Simulation summary

Zr2VRu3Si3 (Amm2) | SevenNet-0 (machine-learned potential) | Hill-averaged shear modulus G_H 46.06 GPa | isotropic Young's modulus in the Voigt–Reuss–Hill (VRH) scheme 127.6 GPa | ν_H 0.385 | polycrystalline longitudinal sound velocity 5.749 km s⁻¹ | aggregate shear-wave velocity V_S 2.484 km s⁻¹ | Debye temperature (elastic) 336.2 K
CdCuO2 (P4mm, No. 99), on the lattice of CdSnO2 | vdW-DF-C09 (remark: doubtful) | density of states N(E) averaged over approximately E_F ± 0.2 eV 0.285 states/eV per atom
hexagonal NiS | DFT (r2SCAN) | ΔH_f -0.4 eV per atom; vs observed: formation enthalpy = -92.8 kJ/mol, or -0.481 eV/atom (NiAs type, 298 K)
Tb4Ni3Bi8 (P-4m2, No. 115) | DFT (PBE) | a-axis lattice constant 4.532 Å | c lattice constant 18.88 Å
Li3InN2 (I4_1/amd, No. 141) | DFT (PBEsol) | min. optical phonon freq. at Γ (imag. as negative) -205.2 cm⁻¹
GaAlO3 (R-3c, No. 167), on the lattice of InAlO3 | DFT (PBE) | hole eff. mass (directional harmonic avg.) 0.607 m_0
InGaAlP3 (Imm2, No. 44), +3% biaxial strain in the (001) plane, other dimensions held | GFN1-xTB (tight binding) | strain energy 19.14 meV/atom | average in-plane stress (σ_xx + σ_yy)/2 (tensile > 0) 4.124 GPa
Pt5Ga3 (Cmmm, No. 65) | DFT (PBE) | ΔH_f -0.5 eV per atom
RuCuTi2 (P4/mmm, No. 123) | DFT (PBEsol) | density 7.697 g/cm3 | nearest-neighbor distance averaged over all atoms 2.630 Å | a-axis lattice constant 3.054 Å | c lattice constant 6.021 Å | mean bond length between the Ti site and its 14 nearest neighbours 2.807 Å
CrRuO3 (R3c, No. 161) | hybrid DFT (HSE06) (remark: not the ground state) | calculated E_g (direct) 2.122 eV | max. atomic spin moment m_s 2.783 Bohr magnetons
BiNbTe4 (P-6m2) | PBE+D3(BJ) | cell volume per atom 28 Å3/atom
NaGaI4, freestanding sheet | DFT (PBEsol) | nearest-neighbor distance averaged over all atoms 2.823 Å | distance between the outermost atomic planes 3.282 Å | a-axis lattice constant 4.131 Å | unit-cell edge length b 7.659 Å | mean bond length between the Ga site and its 6 nearest neighbours 2.813 Å
SnGe3Te4 (Pm, No. 6) | DFT (PBEsol) | a-axis lattice constant 4.308 Å | unit-cell edge length b 8.467 Å | c lattice constant 6.067 Å | density 6.358 g/cm3 | nearest-neighbor distance averaged over all atoms 2.861 Å | angle β between the conventional lattice vectors a and c 91.39 deg
MgZn3O4 (Cc, No. 9), -1% biaxial strain in the (001) plane | DFT (r2SCAN) | a-axis lattice constant 10.27 Å | unit-cell edge length b 6.425 Å | c lattice constant 5.694 Å | density 5.027 g/cm3 | nearest-neighbor distance averaged over all atoms 1.963 Å | min. O–1NN distance 1.954 Å
PtCu (P4/mmm, No. 123) | DFT (PBE) (remark: doubtful: it includes the strain energy of another functional's geometry) | ΔH_f -0.1 eV per atom
TaNbRu2 (P4/mmm, No. 123), -3.6% biaxial strain in the (001) plane | DFT (PBE) | ε_⊥ (normal to the (001) plane) 4.248 %
YSc6InN8 (C2/m, No. 12), at 12 GPa | DFT-LDA (remark: doubtful: the gap is so narrow that the bands may be inverted) | electron effective mass m* 0.23 m_0
inverse spinel Mg2SnO4 (Imma, No. 74) | HSE06@PBE | calculated E_g (direct) 4.161 eV
NaW2S4 (P2/m, No. 10) | MACE-MPA-0 (machine-learned potential) | K_0 41 GPa
RbCr2O6 (Fd-3m) | PW91 (remark: doubtful: it includes the strain energy of another functional's geometry) | ΔH_f -1.6 eV per atom
GeSi2C2Sn (P3m1, No. 156), +0.75% biaxial strain in the (0001) plane | optB88-vdW | density of states N(E) averaged over approximately E_F ± 0.4 eV 0.096 states/eV per atom
CuPt-ordered Ga2PAs (R3m) | HSE06@PBE | calculated E_g (direct) 1.509 eV; vs observed: GaP0.5As0.5 (alloy, F-43m): smallest direct gap = 2.04 eV (polycrystal, 1e+17 carriers per cm³, 300 K, electroreflectance)
Nb2Se5 (I4/mmm), at 2 GPa | DFT (PBEsol) | cell volume per atom 37 Å3/atom
Rb2NaAgTi2O6 (C2, No. 5), +2.25% shear strain between [001] and [010] | DFT (PBEsol) | strain energy 0.550 meV/atom | shear stress component 0.552 GPa